Task: estimate the r2SCAN+rVV10 result for Ga1 La3 O1 (C2/m, no. 12).
Answer: plasma frequency 1.20 eV, rms Fermi velocity 1.97 ×10⁵ m/s, resistivity times mean free path 72.5 ×10⁻¹⁶ Ω m², lowest plasma frequency 0.44 eV, highest plasma frequency 1.79 eV and resistivity times mean free path along best axis 33.7 ×10⁻¹⁶ Ω m²

Task: estimate the r2SCAN result for Si4 Ti3 U2 (P2$_{1}$/c, no. 14).
Answer: plasma frequency 1.52 eV, rms Fermi velocity 1.40 ×10⁵ m/s, resistivity times mean free path 32.2 ×10⁻¹⁶ Ω m², lowest plasma frequency 1.33 eV, highest plasma frequency 1.67 eV and resistivity times mean free path along best axis 28.6 ×10⁻¹⁶ Ω m²

Q: What does r2SCAN give for N1 Nb1 Ti2 Zn1 (P4/mmm, no. 123)?
A: The plasma frequency is 2.12 eV, the rms Fermi velocity is 3.03 ×10⁵ m/s, the resistivity times mean free path is 35.0 ×10⁻¹⁶ Ω m², the lowest plasma frequency is 1.87 eV, the highest plasma frequency is 2.54 eV and the resistivity times mean free path along best axis is 25.8 ×10⁻¹⁶ Ω m².

Task: estimate the r2SCAN result for Ag2 Mg1 Y8 (C2/m, no. 12).
Answer: plasma frequency 1.54 eV, rms Fermi velocity 1.93 ×10⁵ m/s, resistivity times mean free path 43.3 ×10⁻¹⁶ Ω m², lowest plasma frequency 1.44 eV, highest plasma frequency 1.60 eV and resistivity times mean free path along best axis 39.3 ×10⁻¹⁶ Ω m²

Q: What does r2SCAN give for La1 Pt3 Si2 (C2/m, no. 12)?
A: The plasma frequency is 2.66 eV, the rms Fermi velocity is 3.30 ×10⁵ m/s, the resistivity times mean free path is 26.1 ×10⁻¹⁶ Ω m², the lowest plasma frequency is 1.92 eV, the highest plasma frequency is 3.27 eV and the resistivity times mean free path along best axis is 18.9 ×10⁻¹⁶ Ω m².

Task: estimate the r2SCAN result for ordered Ba$_{0.75}$Sr$_{0.25}$Sn$_{3}$ (Pmm2, no. 25).
Answer: plasma frequency 4.87 eV, rms Fermi velocity 8.57 ×10⁵ m/s, resistivity times mean free path 20.0 ×10⁻¹⁶ Ω m², lowest plasma frequency 2.26 eV, highest plasma frequency 7.75 eV and resistivity times mean free path along best axis 8.62 ×10⁻¹⁶ Ω m²

Task: estimate the r2SCAN result for Al2 Au3 Y1 (Cmmm, no. 65).
Answer: plasma frequency 5.59 eV, rms Fermi velocity 8.08 ×10⁵ m/s, resistivity times mean free path 13.6 ×10⁻¹⁶ Ω m², lowest plasma frequency 5.26 eV, highest plasma frequency 5.84 eV and resistivity times mean free path along best axis 13.1 ×10⁻¹⁶ Ω m²

Q: What does r2SCAN give for B2 LuMg (Pm-3m, no. 221)?
A: The plasma frequency is 4.99 eV, the rms Fermi velocity is 4.92 ×10⁵ m/s and the resistivity times mean free path is 11.1 ×10⁻¹⁶ Ω m².

Q: What does r2SCAN give for Cu2 Mg7 Ni2 (C2/m, no. 12)?
A: The plasma frequency is 4.86 eV, the rms Fermi velocity is 6.16 ×10⁵ m/s, the resistivity times mean free path is 13.9 ×10⁻¹⁶ Ω m², the lowest plasma frequency is 3.77 eV, the highest plasma frequency is 5.42 eV and the resistivity times mean free path along best axis is 11.3 ×10⁻¹⁶ Ω m².

Task: estimate the r2SCAN result for BaPd3Sb2 (C2/m).
Answer: plasma frequency 3.36 eV, rms Fermi velocity 4.82 ×10⁵ m/s, resistivity times mean free path 22.1 ×10⁻¹⁶ Ω m², lowest plasma frequency 2.01 eV, highest plasma frequency 4.93 eV and resistivity times mean free path along best axis 10.8 ×10⁻¹⁶ Ω m²

Task: estimate the r2SCAN result for Ag4 Ca1 Sc3 (P4/mmm, no. 123).
Answer: plasma frequency 4.85 eV, rms Fermi velocity 5.09 ×10⁵ m/s, resistivity times mean free path 11.1 ×10⁻¹⁶ Ω m², lowest plasma frequency 4.81 eV, highest plasma frequency 4.87 eV and resistivity times mean free path along best axis 10.9 ×10⁻¹⁶ Ω m²

Q: What does r2SCAN give for Mg3 Rh4 V1 (P4/mmm, no. 123)?
A: The plasma frequency is 3.68 eV, the rms Fermi velocity is 3.81 ×10⁵ m/s, the resistivity times mean free path is 15.9 ×10⁻¹⁶ Ω m², the lowest plasma frequency is 2.10 eV, the highest plasma frequency is 4.25 eV and the resistivity times mean free path along best axis is 11.9 ×10⁻¹⁶ Ω m².

Task: estimate the r2SCAN result for Pd4 Pt1 W1 (P2/m, no. 10).
Answer: plasma frequency 4.98 eV, rms Fermi velocity 4.43 ×10⁵ m/s, resistivity times mean free path 9.67 ×10⁻¹⁶ Ω m², lowest plasma frequency 3.12 eV, highest plasma frequency 6.29 eV and resistivity times mean free path along best axis 6.25 ×10⁻¹⁶ Ω m²

Task: estimate the r2SCAN result for Mg1 Zn2 Zr2 (P4/mbm, no. 127).
Answer: plasma frequency 2.51 eV, rms Fermi velocity 2.94 ×10⁵ m/s, resistivity times mean free path 25.0 ×10⁻¹⁶ Ω m², lowest plasma frequency 2.44 eV, highest plasma frequency 2.65 eV and resistivity times mean free path along best axis 23.5 ×10⁻¹⁶ Ω m²

Task: estimate the r2SCAN result for Al6 Nb1 Ti1 (P4/mmm, no. 123).
Answer: plasma frequency 2.78 eV, rms Fermi velocity 4.20 ×10⁵ m/s, resistivity times mean free path 28.3 ×10⁻¹⁶ Ω m², lowest plasma frequency 2.50 eV, highest plasma frequency 2.90 eV and resistivity times mean free path along best axis 26.3 ×10⁻¹⁶ Ω m²

Task: estimate the r2SCAN+rVV10 result for Sr8IrAg2 (C2/m).
Answer: plasma frequency 1.73 eV, rms Fermi velocity 3.04 ×10⁵ m/s, resistivity times mean free path 54.4 ×10⁻¹⁶ Ω m², lowest plasma frequency 1.62 eV, highest plasma frequency 1.81 eV and resistivity times mean free path along best axis 50.2 ×10⁻¹⁶ Ω m²